Computed values

Compound; Case; Theory; Remark; log10 of the backward rate constant in s⁻¹, including ZPE correction, at 125 °C; log10 of the backward rate constant in s⁻¹, including ZPE correction, at 400 °C
HfO2/Si(001) interface with a nearby oxygen vacancy; 1.0 Å into the amorphous HfO2 from interface 2, the lower (001) face of Si against HfO2, total charge 0, reaction: the O vacancy + H2 → 2 H on its cations; r2SCAN + transition-state theory with a kT/h prefactor; "one path at one site in one model; the H2 is bound to the site; may include a change elsewhere in the stack; not checked against measurements"; -3.0; 3.7
V_N near the interfaces of Si3N4 on polar-terminated Al0.25Ga0.75N; 3.9 Å into the Al0.25Ga0.75N from interface 1, the metal face, (0001), of Al0.25Ga0.75N against Si3N4, total charge +1, reaction: the N vacancy + H2 → 2 H on its cations; r2SCAN + transition-state theory with a kT/h prefactor; "one path at one site in one model; not checked against measurements"; -16.6; -4.3
silicon dangling bond with one oxygen and two silicon neighbors close to the interface of a HfO2/SiO2 bilayer on Si(001) (model 2); 0.5 Å into the Si from interface 1, the upper (001) face of Si against SiO2, total charge 0, reaction: Si• + NH3 → Si-NH2 + H; HISS + transition-state theory with a kT/h prefactor; "one path at one site in one model; the bonds that change differ from those named; the released atom ends up bonded, not free; not checked against measurements"; -7.5; 1.0
V_O near the interface of SiO2 on Si0.75Ge0.25(001), Si0.75Ge0.25 lattice-matched in plane to Si; 5.7 Å into the amorphous SiO2 from interface 1, total charge 0, reaction: Si-Si + HF → Si-F + H-Si; r2SCAN+rVV10 + transition-state theory with a kT/h prefactor; "one path at one site in one model; not checked against measurements"; -32.8; -13.9
near-interface V_O at the 4H-SiC(0001)/Al2O3 interface; 3.4 Å into the amorphous Al2O3 from interface 1, the Si face, (0001), of 4H-SiC against Al2O3, total charge +1, reaction: H in the O vacancy → the vacancy + H on a nearby anion; r2SCAN + transition-state theory with a kT/h prefactor; "one path at one site in one model; may include a change elsewhere in the stack; more than one step, with one saddle converged; the products have a lower arrangement; not checked against measurements"; -0.3; 5.3
Si dangling bond back-bonded to two O and one Ge near the SiO2/Ge(001) interface; 1.1 Å into the amorphous SiO2 from interface 2, total charge 0, reaction: Si• + HCl → Si-Cl + H; HISS + transition-state theory with a kT/h prefactor; "one path at one site in one model; the products have a lower arrangement; not checked against measurements"; 9.0; 10.8
regular O atom near the interface of Al2O3 on As-terminated In0.5Ga0.5As(001); 1.5 Å into the amorphous Al2O3 from interface 1, the upper As-terminated (001) face of In0.5Ga0.5As against Al2O3, total charge +1, reaction: H in a bond of the channel → H on the interface's O; HISS + transition-state theory with a kT/h prefactor; "one path at one site in one model; an end point may not be fully relaxed; more than one step, with one saddle converged; not checked against measurements"; 2.6; 7.0
Ge dangling bond with two Ge and one Si back-bond near the SiO2/Si0.25Ge0.75(001) interface, the Si0.25Ge0.75 relaxed; 0.5 Å into the Si0.25Ge0.75 from interface 2, total charge +1, reaction: Ge-H → bare Ge + H in a nearby bond; HISS + transition-state theory with a kT/h prefactor; "one path at one site in one model; the products have a lower arrangement; the same calculation in HSE06 missed its lab check"; 4.0; 7.9
Si dangling bond backed by two O and one Si near the SiO2/Si(111) interface; 1.4 Å into the amorphous SiO2 from interface 1, total charge +1, reaction: Si-H + H in a bond of the channel → bare Si + H2; HSE06 + transition-state theory with a kT/h prefactor; "one path at one site in one model; this method missed its lab check"; 0.2; 5.6
a Ga dangling bond (backed by three As) near the interface of HfO2 on GaAs(110); 1.0 Å into the GaAs from interface 2, the lower (110) face of GaAs against HfO2, total charge 0, reaction: Ga• + H2O → Ga-OH + H; r2SCAN+rVV10 + transition-state theory with a kT/h prefactor; "one path at one site in one model; the released atom ends up bonded, not free; not checked against measurements"; 3.2; 7.4
regular O atom near the interface of amorphous SiO2 on rutile SnO2(101); 3.7 Å into the amorphous SiO2 from interface 1, total charge +1, reaction: O-H → H on another O, sought towards the channel's middle; HSE06 + transition-state theory with a kT/h prefactor; "one path at one site in one model; a higher saddle may be missing; not checked against measurements"; -1.8; 4.5
SiO2 on fully strained Si0.5Ge0.5(001) (a∥ = a_Si); Si dangling bond (backed by two Si and one Ge, a centre of the Pb family) near the interface, 0.9 Å into the Si0.5Ge0.5 from interface 1, total charge 0, reaction: Si-H + H′2 → Si-H′ + HH′; HISS + transition-state theory with a kT/h prefactor; "one path at one site in one model; the products have a lower arrangement; the same calculation in HSE06 missed its lab check"; -19.5; -6.0
regular Ge-Ge bond near the GeO2/Ge(001) interface (model 2); 0.0 Å into the Ge from interface 1, total charge +1, reaction: Ge-H-Ge → Ge-Ge + H on a nearby anion; r2SCAN + transition-state theory with a kT/h prefactor; "one path at one site in one model; the products have a lower arrangement; not checked against measurements"; -10.2; -0.5
O vacancy in the interfacial region of orthorhombic Hf0.5Zr0.5O2(100) on amorphous SiO2; 3.0 Å into the orthorhombic Hf0.5Zr0.5O2 from interface 1, total charge +2, reaction: H in the O vacancy + H on a nearby anion → the vacancy + H2; HISS + transition-state theory with a kT/h prefactor; "one path at one site in one model; not checked against measurements"; 8.3; 10.4
Ge3≡Ge• dangling bond near the HfO2/Ge(001) interface; 0.7 Å into the Ge from interface 2, the lower (001) face of Ge against HfO2, total charge 0, reaction: Ge-H + H′2 → Ge-H′ + HH′; r2SCAN + transition-state theory with a kT/h prefactor; "one path at one site in one model; an end point may not be fully relaxed; more than one step, with one saddle converged; not checked against measurements"; -2.2; 4.2
Si4O5N2/Si(001) interface with a nearby oxygen vacancy; 0.8 Å into the amorphous Si4O5N2 from interface 1, total charge 0, reaction: among the atoms of Si-Si + HF, a step that breaks F-H and forms Si-F and Si-H; HSE06 + transition-state theory with a kT/h prefactor; "one path at one site in one model; a more direct path may be much lower; an end point may not be fully relaxed; may include a change elsewhere in the stack; more than one step, with one saddle converged; the products have a lower arrangement; not checked against measurements"; -26.6; -10.3
an N vacancy near the interface of Al2O3 on Al0.25Ga0.75N(0001); 0.9 Å into the Al0.25Ga0.75N from interface 2, the N face, (000-1), of Al0.25Ga0.75N against Al2O3, total charge +2, reaction: H in the N vacancy → the vacancy + H on a nearby anion; HSE06 + transition-state theory with a kT/h prefactor; "one path at one site in one model; the products have a lower arrangement; not checked against measurements"; 10.3; 11.6